First-principles data

r²SCAN+rVV10 gives CsTlBr₃ (space group Fm3̄m, No. 225) (along: 1 0 0) an ideal tensile strength of 2.6 GPa and a tensile strain at the peak stress of 16 %.